[GGA-PBE] rhombohedral Pb2CGe (space group R3m): bulk elastic modulus = 47 GPa
[GGA-PBEsol] tetragonal Sr2H2ClBr (space group P4mm), uniaxial strain ε = -1.6% along [100]: theoretical minimum direct band gap = 3.685 eV
[rigid-ion Morse (force field)] CaSrZr2O6 (space group P4/mmm) (remark: without LO-TO splitting): maximum zone-center phonon frequency (no LO-TO splitting) = 920 1/cm
[bond-order (force field)] tetragonal Cd5Se2Te3 (space group I-4m2), external pressure of 1 GPa: mean atomic volume = 30.6 Å³/atom
[GGA-PBE] MgZnSe2 (space group P-4m2): mean atomic volume = 25.2 Å³/atom
[B3LYP] rhombohedral SnGeTe2 (space group R-3m): theoretical minimum direct band gap = 0.842 eV
[GGA-PBEsol] monoclinic AlInO3 (space group C2/m): formation enthalpy = -2.36 eV per atom
[PET-OMat-S (machine-learned potential)] PtAgCuTa (space group Pmmm): formation enthalpy = 0.01 eV per atom
[GGA-PBE] hexagonal AgBSi (space group P63/mmc), external pressure of 10 GPa: mean atomic volume = 13.2 Å³/atom
[PET-MAD-S 1.6 (machine-learned potential)] orthorhombic SnHfS4 (space group Cmmm): mean atomic volume = 22.8 Å³/atom
[GGA-PBEsol] TlI, sheet, +0.5% biaxial strain in its plane: theoretical electronic band gap = 2.56 eV
[MACE-MPA-0 (machine-learned potential)] GdHgAl (space group P63/mmc): lowest optical-branch frequency at the BZ center (negative for an imaginary mode) = -66.83 1/cm
[GGA-PBE] PtNi3Si4 (space group Pm), +1.5% biaxial strain in the (001) plane: mean atomic volume = 13.2 Å³/atom
[PW91] GeSb2SeTe3, ultrathin sheet, isotropic in-plane strain of -2.4%: effective mass of electrons = 0.24 m₀
[GGA-PBEsol] monoclinic ZnMgO2 (space group Cm), +1.5% (001) biaxial strain: harmonic average of the effective mass of holes over crystal directions = 0.835 m₀, strain-induced change in total energy = 2.812 meV/atom, avg. in-plane stress (+ = tension) = 2.610 GPa
[PET-OMat-S (machine-learned potential)] tetragonal Al3Ta2 (space group P4/m): shear modulus (VRH average) = 77.92 GPa, VRH-averaged elastic modulus E = 197.3 GPa, C11 = 241.6 GPa, C12 = 91.18 GPa, C13 = 99.92 GPa, C33 = 202.1 GPa